Compound; Symmetry; Case; Method; Remark; E − E(Fmmm ordering) [meV/atom]
Ti₄Si₃Ge; No. 65; -; DFT (PBEsol); doubtful: it includes the strain energy of another functional's geometry; -5.925
In2Ga; Fmmm; Fmm2 order; LAK; doubtful: it includes the strain energy of another functional's geometry; 0.202